* Sr2GaVO6 (Fm-3m), neutral V vacancy, 40-atom cell, from the pure elements: PBE formation enthalpy 14.41 eV
* orthorhombic ZnGeN2 (Pna21), (100) surface, 5.5 Å film: PBE+D3 (remark: doubtful: it includes the strain energy of another functional's geometry) surface energy γ 1.90 J/m2
* Mg3RuC4 (Immm), (100) surface, 8.5 Å film: PET-OMat-S (machine-learned potential) surface energy γ 1.11 J/m2
* orthorhombic TaW2 (Fmmm, no. 69), (001)-oriented surface, 20.2 Å thin film: PBE (remark: doubtful: it includes the strain energy of another functional's geometry) surface energy γ 3.16 J/m2
* monoclinic ordered SnS1.5Se0.5 (Cm, no. 8), two-dimensional structure, thickness of 3 layers: r²SCAN+D3(BJ)-ATM (remark: doubtful) ionization energy 6.32 eV
* rutile SnO2 (P42/mnm), neutral H interstitial, 24-atom cell, Sn-rich: r2SCAN (remark: doubtful: it includes the strain energy of another functional's geometry) formation enthalpy 1.15 eV
* orthorhombic Fe3Co (Cmmm, no. 65), (010)-oriented surface, 4.0 Å thin film: PBE net magnetization 2.47 μB/atom
* tetragonal SnF4 (I4/mmm, no. 139), two-dimensional structure, 1-layer: LDA E_vac − E_CBM 6.88 eV
* W3MoSe4TeS3 (Pm): r²SCAN+rVV10 directional harmonic mean hole mass ⟨1/mh*⟩⁻¹ 0.829 m0
* ZnSnBi2 (R3m), neutral Sn-on-Bi antisite (next to 1 Sn and 3 Zn), 28-atom cell, from the pure elements: PET-OMat-S (machine-learned potential) formation enthalpy 0.23 eV
* orthorhombic ordered Sc0.5Al0.5N (Pna2_1, no. 33), (010)-oriented surface, 13.7 Å thin film: r2SCAN E_vac − E_CBM 1.70 eV
* monoclinic YNbO4 (P2/c, no. 13), (001)-oriented surface, 10.5 Å thin film: r2SCAN calculated bandgap energy 3.94 eV [observed: bulk YNbO4 (C2/c): optical gap 4.3 eV (luminescence excitation spectrum)]
* tetragonal Co2ZrSi2 (I4/mmm, no. 139), (100)-oriented surface, 3.7 Å thin film: r2SCAN vacuum work function 4.62 eV
* cuprostibite (Cu2Sb), (001)-oriented surface, 6.1 Å thin film: PBE surface energy γ 0.41 J/m2
* ZrW2 (Fd-3m), Nb substituting for W, 1 in 16: r²SCAN+rVV10 DOS within ~0.4 eV of EF 0.487 states/eV per atom
* monoclinic ordered Ta0.4Nb0.6N (C2, no. 5), (100)-oriented surface, 5.2 Å thin film: PBE ⟨dNN⟩ 2.077 Å, film thickness measured between the outermost atomic centers 4.121 Å, shortest interatomic distance 1.984 Å
* trigonal ordered Hf0.5Ti0.5Te2 (P-3m1, no. 164): PBE+D3(BJ) lattice parameter a 3.793 Å, c-axis lattice parameter 12.93 Å
* tetragonal Al2AsPO8 (I-4, no. 82), neutral Al-site vacancy (VAl), 24 atoms per supercell: RPBE total spin magnetic moment of the cell 3 Bohr magnetons, max. atomic spin moment ms 0.451 Bohr magnetons
* hexagonal NbSiC2 (P6_3mc, no. 186), (10-10)-oriented surface, 8.3 Å thin film: r²SCAN+rVV10 vacuum work function 4.77 eV
* diamond cubic Si (Fd-3m), (110) surface, 15.5 Å film, hydrogen-capped: PBE E_vac − E_CBM 3.76 eV
* defect chalcopyrite CdGa2S4 (I-4, no. 82): PBEsol lattice parameter a 5.519 Å, c-axis lattice parameter 10.19 Å [observed: a = 5.553, c = 10.172 Å]
* HfIr3, (111)-oriented slab, thickness ~9 Å, V replacing the outermost Hf atoms: PBEsol ⟨dNN⟩ 2.606 Å, geometric thickness (center to center of the outermost atoms) 6.588 Å, nearest-neighbor distance between a substituted site and the rest of the film 2.532 Å
* trigonal PdTeSe (P3m1, no. 156): PBEsol lattice parameter a 3.902 Å, c-axis lattice parameter 4.862 Å
* orthorhombic PdSi (Pmmn, no. 59), (001)-oriented surface, 5.0 Å thin film: r²SCAN+rVV10 DOS within ~0.2 eV of EF 0.396 states/eV per atom
* AlN (Fm-3m), neutral O interstitial, 32-atom cell: HSE06 calculated largest gap near EF 5.815 eV, calculated gap between the highest occupied and lowest unoccupied levels 5.815 eV [observed: undoped AlN (phase not stated): band gap 6.2 eV (extrapolated to 0 K, Varshni fit)]
* cubic Na3AgLi4S4 (P-43m, no. 215): PBE calculated bandgap energy 2.24 eV
* wolframite InTaO4, (010)-oriented surface, 11.6 Å thin film: PW91 calculated bandgap energy 2.83 eV
* monoclinic BiSb3Se2Te4 (Pm, no. 6), two-dimensional structure, 1-layer: PBE+D3(BJ) ⟨dNN⟩ 2.981 Å, geometric thickness (center to center of the outermost atoms) 7.152 Å, lattice parameter a 4.189 Å, unit-cell parameter b 7.266 Å
* hexagonal NbWS4 (P-6m2, no. 187), neutral W-site vacancy (VW), 24-atom host supercell, chemical potentials taken from the elemental phases: MACE-MPA-0 (machine-learned potential) (remark: doubtful: it includes the strain energy of another functional's geometry) formation enthalpy 4.22 eV
* rhombohedral NiO8Cl2 (R-3, no. 148), two-dimensional structure, thickness of 2 layers: rev-vdW-DF2 net magnetization 0.18 μB/atom
* FeSi-type PtAl, Sn-for-Al substitution (SnAl), 1 out of 16: r2SCAN ΔE_sub 1.85 eV
* V2CrFe (P4/mmm), (110) surface, 4.0 Å film: PBE (remark: doubtful) DOS within ~0.2 eV of EF 1.482 states/eV per atom